Simulation summary

[PBE] MnFeAs2O6 [Cm], +1% biaxial strain in the (001) plane, other dimensions held: mean NN distance = 1.863 Å, smallest first-neighbour distance of arsenic = 1.842 Å, distance from arsenic to the furthest atom in its first coordination sphere = 1.875 Å
[PBEsol] MgCdZnO3 [Cm], +4.5% shear strain between [010] and [001]: mean NN distance = 2.004 Å, smallest first-neighbour distance of zinc = 1.962 Å, distance from zinc to the furthest atom in its first coordination sphere = 1.992 Å
[PBE] N5W3Zr2 [No. 166], lattice parameters set to Zr2V3N5 values: mean NN distance = 2.131 Å, average of the 6 shortest interatomic distances from the W site = 2.127 Å
[PBEsol] AlN2Ti [No. 122], lattice parameters set to InAlN2 values: mean NN distance = 2.006 Å, average of the 4 shortest interatomic distances from the Ti site = 2.053 Å